DFT-PBEsol predicts that orthorhombic AlTiCS2 (Cmcm) has a V/N of 20 Å^3/atom. DFT (r2SCAN) gives orthorhombic Bi5O7I a clamped-ion permittivity ε∞ computed with the r2SCAN functional of 5.52. DFT (r2SCAN) gives rhombohedral Ba7Ta6O21 (R-3m) a shear modulus of 75 GPa and a Young modulus of 191 GPa. r²SCAN+rVV10 gives tetragonal Hf2HSe (P4/nmm) a magnetization M of 0.0 μ_B/atom. DFT-PBEsol predicts that cubic Mn3AlC (Pm-3m) (compare: mixture) has a V0 (PBEsol) of 10.57 Å^3/atom, a PBEsol formation energy of -0.178 eV/atom and a highest PBEsol on-site magnetic moment of 1.15 μB. DFT (r2SCAN) gives hexagonal CeNi5 (P6/mmm) a maximum local moment m_max of 0.47 μB, a magnetic polarization J of 0.16 T and a spin polarization ratio at the Fermi energy (absolute value) of 53 %. DFT (r2SCAN) predicts that monoclinic Eu2MoO6 (C2/c) has a shear modulus of 53 GPa and a Young modulus of 138 GPa. DFT (r2SCAN) gives the (02-21) facet of trigonal K2BaHfW2O9 (P3m1) a surface energy σ of 1.2 J m⁻². DFT (r2SCAN) predicts that rhombohedral FeNi2Ir2 (R-3m) has a mass per unit volume of 14.69 g/cm^3, an E_compound − E_competing phases of 154 meV atom⁻¹, a cohesive energy per atom of 5.60 eV/atom and a D(EF) of 1.01 per eV per atom. GW (G0W0@r²SCAN) predicts that tetragonal Ba2VReO8 (I-4) has a calculated energy gap of 4.2 eV. r²SCAN+rVV10 predicts that tetragonal MgIn2SeS3 (P41) has a magnetization M of 0.0 μ_B/atom. DFT (r2SCAN) gives tetragonal Ba5Sr2O5(O2)2 (I4/mmm) a mass per unit volume of 5.55 g/cm^3, an E_compound − E_competing phases of 33 meV atom⁻¹ and a cohesive energy per atom of 4.99 eV/atom. DFT (r2SCAN) gives triclinic Sr15W8PoO40 (P1) a calculated band gap with SOC of 1.99 eV. DFT (r2SCAN) gives cubic Rb8K8Na7InAl8F48 (Fm-3m) a ΔEf of -3.4 eV/atom. DFT (r2SCAN) gives Zr12Ni13Si11 (Pm) a V/N of 15 Å^3/atom. r²SCAN+U predicts that Sm2MnScO6 (P21/c) (element: O, face: (1 1 -2)) has a formation energy of a surface O vacancy of 3.25 eV. r²SCAN+D4 predicts that V6MoSe14 (R3) has a magnetization M of 0.0 μ_B/atom. DFT (r2SCAN) gives the (10-11) facet of hexagonal RePt (P-6m2) a surface energy σ of 2.6 J m⁻². DFT-PBEsol gives monoclinic Ti2Al3 (C2/m) a ΔEf of -0.4 eV/atom. DFT (r2SCAN) predicts that monazite-type ThSiO4 has a shear modulus of 71 GPa and a Young modulus of 187 GPa. HSE06+D3 gives orthorhombic MnMo17S36 (Amm2) (remark: the magnetic order is undecided) a maximum local moment m_max of 2.54 μB and a magnetic polarization J of 0.01 T. DFT (r2SCAN) predicts that tetragonal TiNb3Al8 (I4/mmm) has a shear modulus of 101 GPa and a Young modulus of 242 GPa. r²SCAN+rVV10 predicts that rhombohedral Mg8Hg7TcTe16 (R3m) has a maximum local moment m_max of 3.35 μB, a magnetic polarization J of 0.00 T and a ferromagnetic stabilization energy relative to the lowest competing magnetic order of -54 meV per magnetic atom. vdW-DF-cx predicts that tetragonal Ti3Cu2CdGa6 (P4/mmm) has a mass per unit volume of 7.43 g/cm^3, an E_compound − E_competing phases of 32 meV atom⁻¹ and a D(EF) of 0.40 per eV per atom. r²SCAN+rVV10 gives monoclinic CsBiTe2 (C2/c) a magnetization M of 0.0 μ_B/atom. r²SCAN, against HSE06's band edges predicts that a P-for-S substitution in orthorhombic Li2ZnSiSe2S2 (Pmn21) has a donor ionization energy ΔED from the conduction band edge of 2.61 eV, a dopant acceptor level above the VBM of 1.79 eV and a deepest defect transition level, from the nearer of the VBM and CBM of 1.79 eV. DFT (r2SCAN) gives HfRu8Si7 (R-3m) a r2SCAN-calculated oxygen adsorption energy ΔE_O of -1.10 eV. DFT (r2SCAN) predicts that orthorhombic FeCoGa6 (Cmmm) has a shear modulus of 72 GPa and a Young modulus of 178 GPa. r²SCAN+rVV10 predicts that trigonal DyH2Cl (P-3m1) has a V/N of 14 Å^3/atom. r²SCAN+rVV10 gives hexagonal InNb8P4Se8 (P-6m2) a ΔEf of -1.0 eV/atom. r²SCAN+rVV10 predicts that tetragonal Na2Zn11S12 (P-4m2) (face: (1 1 12)) has an area fraction of {1 1 12} facets in the Wulff shape of 37 %. HSE06, of the electrons alone, at long wavelengths predicts that Y2MgGeO6 (P21/c) has a birefringence of 0.032 and an index of refraction (n) of 1.938.